Calculated properties

formula & system & theory & remark & barrier height from the adsorbed reactant to the transition state [eV] \\
\hline
surface reaction [Mo((CH$_3$)$_3$CN)(N(CH$_3$)$_2$)]_ad → [Mo(N(CH$_3$)$_2$)]_ad + [(CH$_3$)$_3$CN]_ad on the (111) facet of Mo & - & r2SCAN+rVV10//rev-vdW-DF2 & the same calculation in rev-vdW-DF2 missed its lab check & 1.34 \\
H loss from cyclo[CCHCH(O)CHCH]* to the surface, giving cyclo[CCCH(O)CHCH]* + H*, on Ru(10$\bar{1}$1) & - & r2SCAN+rVV10//rev-vdW-DF2 & the same calculation in rev-vdW-DF2 missed its lab check & 0.88 \\
reaction Rh(hfac)(CO)* → Rh(hfac)* + CO* on Rh(111) & hfac: hexafluoroacetylacetonate & optB88-vdW//rev-vdW-DF2 & the same calculation in rev-vdW-DF2 missed its lab check & 0.51 \\